DFT results

PET-OMat-S (machine-learned potential) predicts that orthorhombic MnFePtNi in Pmmm has a shear modulus (VRH average) of 114.2 GPa and an E_Hill of 296.3 GPa.